Simulation summary

formula  symmetry  system  theory  remark  result
interstitial O in amorphous Ga-Zn oxide (Ga:Zn = 1:2)  -  at a site where it rests at charge 0 as a peroxide ion, with O bonded to Zn at 1.97 Å, Zn at 2.04 Å, Zn at 2.20 Å, and O bonded to Zn at 2.01 Å, Ga at 2.20 Å, Zn at 2.50 Å  HSE06  a learned potential made the glass; not checked against measurements, and a related check on crystals missed; one site in one model  E(0/2-) - E_VBM 1.70 eV
Ga7AlAs8  F-43m  Pt(Al) defect, an ordered alloy  HSE06  spin-orbit coupling matters here, and is left out; less sure for a partly filled d or f shell  E(+/0) - E_VBM 0.30 eV; donor ionization energy (+/0) 1.18 eV; acceptor ionization energy (0/-) 0.74 eV; E_CBM - E(0/-) 0.74 eV